InPb2Bi in P-6m2 / r2SCAN+rVV10 / net moment: 0.00 μB/atom
BiPo2Te2 in R-3m / rev-vdW-DF2 / net moment: 0.00 μB/atom
HgAl2GeSb4 in I-42m / DFT-r2SCAN / net moment: 0.00 μB/atom
MgBe2Cl6 in Ibam / DFT-HSE06 / net moment: 0.00 μB/atom
LiZnSi3N5 in P2_1 / DFT-HSE06 / net moment: 0.00 μB/atom
MoHS in R3m / DFT-r2SCAN / net moment: 0.00 μB/atom
BaAu2Bi2 in I4/mmm / r2SCAN+rVV10 / net moment: 0.00 μB/atom
rhombohedral BiI3 / r2SCAN+rVV10 / net moment: 0.00 μB/atom
Sc2TaN3 in C2/m / DFT-r2SCAN / net moment: 0.00 μB/atom
Sc6O4Se5 in C2/m / r2SCAN+rVV10 / net moment: 0.00 μB/atom
LiSi3As3 in C2/m / r2SCAN+rVV10 / net moment: 0.00 μB/atom
Ti3Po2O10 in P-1 / DFT-HSE06 / net moment: 0.00 μB/atom